First-principles data

[ωB97M-V/C-PCM//B3LYP-D4] aqueous cleavage of the Si-O bond of SiF3-OSO2OH (a cluster model of SiO2 in sulfuric acid) by HF2⁻, 3 further explicit waters, etchant at 1 mol/L, associative path (remark: this method missed its lab check; the change with temperature is unreliable): log10 of the pseudo-first-order Eyring rate constant per bond in s⁻¹ at 80 °C and 1 mol/L etchant = 9.8
[LC-ωPBE-D3(BJ)/SMD//B3LYP-D4] the aqueous cleavage of the Si-O bond of Si(OSi(OH)3)2F-OSi(OH)3 (a cluster model of SiO2) by HF, 3 further explicit waters, etchant at 1 mol/L, associative path (remark: this method missed its lab check; the change with temperature is unreliable): log10 of the pseudo-first-order Eyring rate constant per bond in s⁻¹ at 80 °C and 1 mol/L etchant = 3.0
[ωB97M-V/C-PCM//B3LYP-D4] B–O bond scission via acidic hydrolysis with H3O⁺(aq) in the B(OH)2–OSi(OH)3 cluster model of borosilicate glass, 1 further explicit water, etchant at 1 mol/L, associative path (remark: this method missed its lab check; the change with temperature is unreliable; with so few waters the separated reactants lie too high, so the etchant seems too reactive): log10 of the pseudo-first-order Eyring rate constant per bond in s⁻¹ at 80 °C and 1 mol/L etchant = 1.3, log10 of the pseudo-first-order Eyring rate constant per bond in s⁻¹ at 160 °C and 1 mol/L etchant = 1.9
[LC-ωPBE-D3(BJ)/SMD//B3LYP-D4] the aqueous cleavage of the Zn-O bond of Zn(OH)(H2O)2-OSn(OH)3 (a cluster model of an oxide of In, Ga, Zn or Sn, such as IGZO or ITO) by water, 3 further explicit waters, in pure water, hydrolysis (remark: this method missed its lab check; the change with temperature is unreliable; the metal has fewer neighbors than in many solids, so may react far more easily than its film; the metal may hold too few waters; ωB97M-V's barriers on metals are below measured ones; forms with a further bridge, which can be much lower, were left out): log10 of the Eyring rate constant per bond (s⁻¹) in pure water at 80 °C = 8.5, log10 of the Eyring rate constant per bond (s⁻¹) in pure water at 160 °C = 9.2
[ωB97M-V/C-PCM//B3LYP-D4] aqueous-phase silicon–nitrogen bond hydrolysis assisted by NH3 in silicon nitride modeled as the Si(NH2)2(OH)-NHSiH3 cluster, 3 further explicit waters, etchant at 1 mol/L, associative path (remark: this method missed its lab check; the change with temperature is unreliable; ωB97M-V's Si-N barriers are far below those from measured etch rates): log10 of the pseudo-first-order Eyring rate constant per bond in s⁻¹ at 80 °C and 1 mol/L etchant = 0.8
[r2SCAN-D4/SMD//B3LYP-D4] aqueous cleavage of the Si-Si bond of Si(SiH3)(PH2)(OH)-SiH3 (a cluster model of silicon with phosphorus) by OH⁻, 3 further explicit waters, etchant at 1 mol/L, associative path (remark: this method missed its lab check; the change with temperature is unreliable): log10 of the pseudo-first-order Eyring rate constant per bond in s⁻¹ at 80 °C and 1 mol/L etchant = 3.4
[LC-ωPBE-D3(BJ)/SMD//B3LYP-D4] the aqueous cleavage of the Si-N bond of Si(NHSiH3)2F-NHSiH3 (a cluster model of silicon nitride) by NH2OH (by its O), 3 further explicit waters, etchant at 1 mol/L, associative path (remark: this method missed its lab check; the change with temperature is unreliable; ωB97M-V's Si-N barriers are far below those from measured etch rates): log10 of the pseudo-first-order Eyring rate constant per bond in s⁻¹ at 80 °C and 1 mol/L etchant = 1.4
[ωB97M-V/C-PCM//B3LYP-D4] SiH(OH)2–OSiH3 + HF/H3O⁺ reaction in water (Si–O cleavage, cluster model of hydrogen silsesquioxane), 3 further explicit waters, etchant at 1 mol/L, its parts already together, associative path (remark: this method missed its lab check; the change with temperature is unreliable): common logarithm of the transition-state theory (TST) rate per bond per second with 1 molar pre-associated etchant at 80 °C = 1.4
[ωB97M-V/C-PCM//B3LYP-D4] reaction in which Br2 in water oxidizes the indium–arsenic bond of the InAs model cluster InCl2(H2O)-AsH2, 3 further explicit waters, etchant at 1 mol/L, one-step oxidation (remark: this method missed its lab check; the change with temperature is unreliable; rough, as its top isn't a saddle; the metal has fewer neighbors than in many solids, so may react far more easily than its film; the metal may hold too few waters; ωB97M-V's barriers on metals are below measured ones): log10 of the pseudo-first-order Eyring rate constant per bond in s⁻¹ at 80 °C and 1 mol/L etchant = 8.6
[ωB97M-V/C-PCM//B3LYP-D4] aqueous cleavage of the Si-Si bond of Si(SiH3)(NH2)(OH)-SiH3 (a cluster model of silicon with nitrogen) by water, 3 further explicit waters, in pure water, associative path (remark: this method missed its lab check; the change with temperature is unreliable): log10 of the Eyring rate constant per bond (s⁻¹) in pure water at 80 °C = -0.1, log10 of the Eyring rate constant per bond (s⁻¹) in pure water at 160 °C = 0.6
[LC-ωPBE-D3(BJ)/SMD//B3LYP-D4] aqueous cleavage of the Si-O bond of Si(OH)3-OB(OH)3⁻ (a cluster model of borosilicate glass) by water, 3 further explicit waters, in pure water, associative path (remark: this method missed its lab check; the change with temperature is unreliable): log10 of the Eyring rate constant per bond (s⁻¹) in pure water at 80 °C = -3.6, log10 of the Eyring rate constant per bond (s⁻¹) in pure water at 160 °C = -2.6
[r2SCAN-D4/SMD//B3LYP-D4] the aqueous cleavage of the Si-O bond of Si(OH)F2-OSiH3 (a cluster model of SiO2) by HF2⁻, 1 further explicit water, etchant at 1 mol/L, associative path (remark: this method missed its lab check; the change with temperature is unreliable; with so few waters the separated reactants lie too high, so the etchant seems too reactive): log10 of the pseudo-first-order Eyring rate constant per bond in s⁻¹ at 80 °C and 1 mol/L etchant = 7.6